Simulation summary

Cu3SbSe4 (space group I-42m), Si substituting for Sb, 1 in 4 by PBE → lattice parameter along the a axis 5.669 angstrom, c-axis length 11.32 angstrom, average nearest-neighbor distance at the 4-coordinate dopant site 2.361 angstrom, change in cell volume per atom -2.528 %
PtNi$_2$(100) surface (space group Immm), 5.3 Å thick film by PBE → surface formation energy 2.08 J/m2
TiSiO$_4$(010) surface (space group Cmmm), 15.7 Å thick film by r²SCAN → E$_{vac}$ − E$_{CBM}$ 6.55 eV
ZrSn$_2$S$_6$, 2D sheet by r²SCAN → E$_{vac}$ − E$_{CBM}$ 5.64 eV
ZnHgSeTe (space group Pmm2), under +0.5% of biaxial strain in the (100) plane ({100} on the underlying tetragonal axes) by PBE → lattice parameter along the a axis 4.336 angstrom, b-axis lattice constant 4.428 angstrom, c-axis length 6.278 angstrom
LaNi2B2C (space group I4/mmm), neutral C vacancy, 30-atom cell, from the pure elements by PET-OMat-S (machine-learned potential) → defect formation energy 0.95 eV
Cr3Si-type Nb$_3$Al, substitutional Zr on the Nb site (Zr$_\text{Nb}$), doped with 16.7% zirconium by PBE (remark: doubtful: the average over energy may be far from the value at the Fermi level itself, and can even change the other way) → density of states within about 0.4 eV of the Fermi energy 1.298 states/eV per atom
HfSiO (space group P4/nmm), (100) surface, 6.5 Å film by PBE → WF 4.32 eV